With HSE06, we obtain for Fr2Mn2BrCl5 in Amm2 (+0.8% uniaxial strain along [100]) (remark: not the ground state; without LO-TO splitting) a highest zone-center phonon of 264 cm⁻¹.